DFT results

- orthorhombic CoSbS (space group Pca2₁): DFT-r2SCAN electric field gradient (EFG) Vzz at cobalt nuclei -3.53 ×10²¹ V/m², asymmetry parameter η of the Co EFG tensor 0.36, modulus of the cobalt nuclear quadrupole coupling e²Qq/h 35.8 MHz, highest zero-field quadrupole resonance frequency of the Co nuclei 7.58 MHz, electric field gradient (EFG) Vzz at antimony nuclei 36.9 ×10²¹ V/m², asymmetry parameter η of the Sb EFG tensor 0.06
- MgFeO(BO₃) warwickite: r2SCAN+U first-order pressure coefficient of the electronic gap 5.1 meV/GPa, calculated bandgap volume deformation potential αV -0.78 eV, calculated aV (lowest direct gap) -0.83 eV, volume scaling exponent of the magnetic moment 0.06, bulk modulus 155 GPa
- monoclinic Ca₃SmSb₃ (space group Cc): r2SCAN+rVV10 shifted to the HSE06 gap n∞ 3.52, clamped-ion dielectric permittivity ε(∞) 12.4, refractive index at 589 nm 3.87, Δn(λ → ∞) 0.092, refractive-index anisotropy at 589 nm 0.179, direct absorption onset at α = 1 μm⁻¹ 1.18 eV
- rhombohedral NpI₂F (space group R3m): r2SCAN+rVV10 magnitude of the spin contribution to the neptunium magnetic moment in the presence of SOC 3.40 Bohr magnetons